Calculations on 2H-copper aluminum oxide (P63/mmc) (temperature: 300, carriers: electrons, doping: 19) with AMSET in r2SCAN yield a μe (AMSET, 300 K) of 109 cm²/Vs, an n-type Seebeck coefficient S (10¹⁹ cm⁻³, 300 K, AMSET) of -256 μV/K and an n-type PF_max at 300 K calculated with AMSET of 5.6 μW/(cm K²).
Calculations on BiAs3O6 (P-3) with r2SCAN+rVV10 yield an incompressibility of 18 GPa.
Calculations on CsTaSb2 (I4/mcm) with r2SCAN+rVV10 yield a density of 6.06 g/cm3, an E_coh per atom of 3.61 eV/atom and a N(EF) of 0.125 per eV per atom.
Calculations on InSb3S6 (Cmc21) with the Wannier-Mott model (on r2SCAN's masses and permittivity) (remark: by the Wannier-Mott model) yield a computed excitonic binding energy entering the optical bandgap of 0.05 eV.